CuSbCl4 [I41/a, no. 88]
functional: r2SCAN+D4
energy of formation: -0.84 eV/atom

K4CdSb2 [R-3m, no. 166]
functional: r2SCAN+rVV10
static permittivity: 7.6

NbAs2S2 [R-3m, no. 166]
functional: r2SCAN+D3
energy of formation: -0.69 eV/atom

Rb2PbBr6 [I4/m, no. 87]
functional: r²SCAN
energy of formation: -1.26 eV/atom

BaHfP2 [R-3m, no. 166]
functional: HSE
volume: 24.5 Å³/atom

K2UGeO6 [P42/m, no. 84]
functional: r2SCAN+rVV10
remark: without LO-TO splitting
top optical phonon: 845 cm-1

Cs2GeF6 [Fm-3m]
functional: the Bethe-Salpeter equation (on r2SCAN's bands)
binding energy of the lowest singlet exciton by the Bethe-Salpeter equation: 2.697 eV
height of the first bright exciton above the lowest singlet: 767 meV
separation of the lowest singlet from the first that isn't dark: 767 meV
total oscillator strength of the first bright exciton: 4.95 per nm³
best-polarised oscillator strength of the first bright exciton: 5.0 per nm³
height of the lowest singlet exciton above the lowest triplet: 375.3 meV

VReO6 [P1]
functional: r²SCAN
density: 5.59 g/cm³
energy above competing phases: 21 meV/atom
cohesive energy: 5.64 eV/atom

BaGaSbO [Pmn21]
functional: HSE
calculated band gap: 1.60 eV

PdGeS3 [Pmma, no. 51]
functional: r2SCAN+rVV10
energy of formation: -0.42 eV/atom

LiScZnP2 [P3m1]
functional: r²SCAN
calculated band gap: 0.42 eV

LiNbN2 [P63/mmc, no. 194]
functional: r²SCAN
electron mass in the lightest direction: 0.56 mₑ
electron mass in the heaviest direction: 0.57 mₑ
density-of-states mass of the electrons: 1.24 mₑ
electrons' distance to the next band at their edge: 0.77 eV
electrons' least distance to the next band, among the states near their edge: 0.61 eV
hole mass in the lightest direction: 0.46 mₑ